r²SCAN gives CdSnAsSb [I2_12_12_1] a volume of 31.6 Å³ per atom.